Calculations on KNaTa₂O₆ (potassium sodium tantalum oxide) in Amm2, No. 38 with r²SCAN yield a cell length a of 7.926 Å, a b-axis lattice constant of 5.614 Å and a unit-cell edge length c of 5.619 Å.
Calculations on Y_La (16-fold site) in La₃NPSb in P2₁/m, No. 11 (substitution level 1/12) with PBEsol yield a cell length a of 8.811 Å, a b-axis lattice constant of 4.279 Å, a unit-cell edge length c of 9.430 Å, an average distance from the impurity site to its closest neighbour of 2.137 Å and a lattice volume change on a per-atom basis of -1.434 %.
With rVV10, we obtain for I_Se (6-fold site) in Sb₂SeTe₂ in P1̄, No. 2 (substitution level 1/6) a cell length a of 4.368 Å, a b-axis lattice constant of 11.32 Å, a unit-cell edge length c of 11.44 Å, an average distance from the dopant site to its 6 nearest neighbors of 3.320 Å and a lattice volume change on a per-atom basis of 2.229 %.
Calculations on AuAgF₆ (gold silver fluoride) in P312, No. 149 with HSE06 yield a cell length a of 5.399 Å and a unit-cell edge length c of 5.202 Å.
Calculations on vanadium at the Ti position in 1T-TiTe₂ (substitution level 1/9) with r2SCAN+D3(BJ) yield a cell length a of 3.772 Å, a unit-cell edge length c of 6.549 Å, an average distance from the dopant site to its 6 nearest neighbors of 2.755 Å and a lattice volume change on a per-atom basis of -0.460 %.
Calculations on Ge_Bi (next to 4 Bi and 8 Th) in intermetallic ThBi in Imma, No. 74 (substitution level 1/16) with r²SCAN yield a cell length a of 6.940 Å, a b-axis lattice constant of 10.60 Å, a unit-cell edge length c of 6.629 Å, an average distance from the dopant site to its 12 nearest neighbors of 3.426 Å and a lattice volume change on a per-atom basis of -1.078 %.
Calculations on B_N (next to 6 Ta) in Ta₂NbCN₂ in P3m1, No. 156 (substitution level 1/8) with r²SCAN yield a cell length a of 2.998 Å, a unit-cell edge length c of 8.614 Å, an average distance from the dopant site to its 6 nearest neighbors of 2.259 Å and a lattice volume change on a per-atom basis of 1.446 %.
Calculations on As substituting for Se (site 9 of 9) in Ta4MoSSe9 in Cm (1 in 27) with r2SCAN+D3(BJ) yield a cell length a of 5.911 Å, a b-axis lattice constant of 3.413 Å, a unit-cell edge length c of 31.83 Å, an average distance from the dopant site to its 3 nearest neighbors of 2.523 Å and a lattice volume change on a per-atom basis of -0.259 %.
With PBEsol, we obtain for intermetallic CrIr₅ in Cmmm, No. 65 a cell length a of 3.791 Å, a b-axis lattice constant of 11.36 Å and a unit-cell edge length c of 3.800 Å.
Calculations on intermetallic V₃Mo in Cmcm, No. 63 with r²SCAN yield a cell length a of 6.047 Å, a b-axis lattice constant of 8.474 Å, a unit-cell edge length c of 4.307 Å, a density of 7.486 g/cm^3, a mean distance to the closest neighbouring atom of 2.560 Å and a shortest interatomic distance of 2.554 Å.
With HSE06+D3, we obtain for MgPbBr₄ (magnesium lead bromide) in P2/m, No. 10 a cell length a of 6.439 Å, a b-axis lattice constant of 4.061 Å, a unit-cell edge length c of 7.361 Å, a density of 4.758 g/cm^3, a mean distance to the closest neighbouring atom of 2.756 Å and an angle β between the conventional lattice vectors a and c of 92.38 °.
Calculations on Li_Al in Nb₄AlC₃ MAX phase (12.5% Li doping) with r²SCAN yield a cell length a of 3.142 Å, a unit-cell edge length c of 24.30 Å, an average distance from the dopant site to its 12 nearest neighbors of 3.029 Å and a lattice volume change on a per-atom basis of 0.074 %.
With r²SCAN, we obtain for K substituting for Sr (10-fold site) in SrRuO3 in C2221 (1 in 8) a cell length a of 5.590 Å, a b-axis lattice constant of 9.635 Å, a unit-cell edge length c of 9.323 Å, an average distance from the dopant site to its 10 nearest neighbors of 2.799 Å and a lattice volume change on a per-atom basis of -0.025 %.
With r²SCAN, we obtain for Cu substituting for Au in PdAuAg6 in P-6m2 (1 in 6) a cell length a of 5.747 Å, a unit-cell edge length c of 4.716 Å, an average distance from the dopant site to its 12 nearest neighbors of 2.835 Å and a lattice volume change on a per-atom basis of -0.672 %.
Calculations on intermetallic In₃GaBi₄ in P4̄3m, No. 215 with r²SCAN yield a cell length a of 6.458 Å.
With r2SCAN+D3(BJ), we obtain for Ga₃AlSe₄ (gallium aluminum selenide) in P6₃mc, No. 186 a cell length a of 3.752 Å and a unit-cell edge length c of 32.32 Å.
Calculations on intermetallic TaW₈ in I4/mmm, No. 139 with r²SCAN yield a cell length a of 9.558 Å, a unit-cell edge length c of 3.183 Å, a density of 18.86 g/cm^3, a mean distance to the closest neighbouring atom of 2.739 Å and a W–neighbour distance averaged over the 8 closest atoms of 2.756 Å.
Calculations on Fe_Cu (site 2 of 2) in Cu₃PSe₄ in Pmn2₁, No. 31 (substitution level 1/12) with r²SCAN yield a cell length a of 7.700 Å, a b-axis lattice constant of 6.690 Å, a unit-cell edge length c of 6.381 Å, an average distance from the dopant site to its 4 nearest neighbors of 2.390 Å and a lattice volume change on a per-atom basis of 0.708 %.
Calculations on Ge substituting for Ga (site 5 of 6) in InGa6P2As5 in Imm2 (1 in 12) with r²SCAN yield a cell length a of 4.034 Å, a b-axis lattice constant of 4.029 Å, a unit-cell edge length c of 39.54 Å, an average distance from the dopant site to its 4 nearest neighbors of 2.447 Å and a lattice volume change on a per-atom basis of 0.794 %.
With r²SCAN, we obtain for Al in I4/mmm, No. 139 a cell length a of 2.812 Å and a unit-cell edge length c of 4.026 Å.
With r²SCAN, we obtain for intermetallic YTi₂Fe₉ in R3̄m, No. 166 (remark: doubtful) a cell length a of 4.945 Å and a unit-cell edge length c of 23.71 Å.
Calculations on Na₆S₂O₉ in I4/mmm, No. 139 with r²SCAN yield a cell length a of 6.785 Å and a unit-cell edge length c of 9.594 Å.
With r2SCAN+D3(BJ), we obtain for Al_Sn (site 1 of 2) in ZrSnS₃Se in P3m1, No. 156 (substitution level 1/6) a cell length a of 3.681 Å, a unit-cell edge length c of 23.49 Å, an average distance from the dopant site to its 6 nearest neighbors of 2.455 Å and a lattice volume change on a per-atom basis of -2.943 %.
Calculations on LaCuW₂O₈ (lanthanum copper tungsten oxide) in P1̄, No. 2 with HSE06 yield a cell length a of 7.248 Å, a b-axis lattice constant of 7.484 Å and a unit-cell edge length c of 7.648 Å.
Calculations on intermetallic Pt₂CuAl in Pmmm, No. 47 with r²SCAN yield a cell length a of 2.840 Å, a b-axis lattice constant of 3.431 Å and a unit-cell edge length c of 5.643 Å.
Calculations on Ni_Al (next to 10 Al) in intermetallic LaMnAl₁₁ in P1̄, No. 2 (substitution level 1/22) with r²SCAN yield a cell length a of 5.172 Å, a b-axis lattice constant of 6.884 Å, a unit-cell edge length c of 6.943 Å, an average distance from the dopant site to its 10 nearest neighbors of 2.657 Å and a lattice volume change on a per-atom basis of -2.660 %.
With r²SCAN, we obtain for Y_In in Cu3Au-type Pt₃In (substitution level 1/8) a cell length a of 4.030 Å, an average distance from the dopant site to its 12 nearest neighbors of 2.878 Å and a lattice volume change on a per-atom basis of 0.792 %.
Calculations on Sn_Se in zinc blende HgSe (25% Sn doping) with r²SCAN yield a cell length a of 6.289 Å, an average distance from the dopant site to its 4 nearest neighbors of 2.746 Å and a lattice volume change on a per-atom basis of 5.203 %.
Calculations on PdSe₂ (palladium selenide) in Pa3̄, No. 205 with PBEsol yield a cell length a of 6.151 Å, a density of 7.545 g/cm^3, a mean distance to the closest neighbouring atom of 2.489 Å and a Pd–neighbour distance averaged over the 6 closest atoms of 2.571 Å. In the lab, PdSe2 (distorted pyrite-type orthorhombic, Pbca) shows a density of 6.77 g/cm³.
With r²SCAN, we obtain for Sn_Al in H-phase Ti₂AlC (25% Sn doping) a cell length a of 3.084 Å, a unit-cell edge length c of 13.71 Å, an average distance from the dopant site to its 12 nearest neighbors of 3.018 Å and a lattice volume change on a per-atom basis of 1.910 %.
Calculations on Sr₂RuRhO₆ (strontium ruthenium rhodium oxide) in R3̄, No. 148 with r²SCAN yield a cell length a of 5.618 Å and a unit-cell edge length c of 13.33 Å.
Calculations on BaScAuSe₃ (barium scandium gold selenide) in P2₁/m, No. 11 with r²SCAN yield a cell length a of 8.316 Å, a b-axis lattice constant of 4.115 Å and a unit-cell edge length c of 9.484 Å.